{"compound": "NiRhZn2 (110)", "space_group": "Fm-3m, cubic", "system": "slab thickness = 8.2 Å", "method": "LDA", "electron work function [eV]": 5.01}
{"compound": "Pb3Sn2SeTe4", "space_group": "I4/mmm", "system": "(110) surface, 12.6 Å film", "method": "PBEsol", "surface energy per unit area [J m-2]": 0.21}
{"compound": "CaTl3", "space_group": "Pm-3m", "experiment": "a = 4.796 Å (L1_2)", "method": "r2SCAN", "cell parameter a [Å]": 4.823}
{"compound": "Hf5Zn", "space_group": "P4/mmm", "method": "PBEsol", "elastic modulus C33 [GPa]": 139.2, "elastic modulus C44 [GPa]": 78.52, "Poisson's ratio from the Hill-averaged bulk and shear moduli": 0.302, "vL (polycrystal) [km s⁻¹]": 3.691, "polycrystalline transverse sound velocity [km s⁻¹]": 1.964, "elastic-constant Debye temperature TD [K]": 239.6}
{"compound": "RbKC2", "space_group": "Pnma", "system": "(010) surface, 14.3 Å film", "method": "PBEsol", "E_vac − E_VBM [eV]": 3.52}
{"compound": "BiSb3Se4Te2", "space_group": "Cm", "system": "sheet, 1 layer", "method": "LDA", "theoretical lowest direct band-gap energy E_dir [eV]": 1.013}
{"compound": "ordered Si0.5Sn0.5", "space_group": "Pnnm, orthorhombic", "method": "mBEEF", "remark": "doubtful: it includes the strain energy of another functional's geometry", "E_form [eV/atom]": 0.14}
{"compound": "Mo3V5", "space_group": "P4/mmm, tetragonal", "system": "W_Mo defect (site 2 of 2), 1 of 12 replaced", "method": "r2SCAN+D3(BJ)", "substitutional energy [eV]": 0.13}
{"compound": "BiCuSe3Sr (010)", "space_group": "P2_1/m, monoclinic", "system": "slab thickness = 4.1 Å", "method": "HISS+SOC", "theoretical lowest direct band-gap energy E_dir [eV]": 2.200}
{"compound": "BaSrIr2Rh4In8", "space_group": "P2/m", "method": "rev-vdW-DF2", "mean density of states in a window of roughly ±0.4 eV centred on EF [states/eV per atom]": 0.529}
{"compound": "Cs2AgAuTe2", "space_group": "P-6m2", "system": "(11-20) surface, 9.5 Å film", "method": "HSE06", "theoretical lowest direct band-gap energy E_dir [eV]": 2.558}
{"compound": "OSr2Te (110)", "space_group": "Cmcm, orthorhombic", "system": "slab thickness = 4.1 Å", "method": "HISS+SOC", "conduction band minimum below the vacuum level [eV]": 1.79}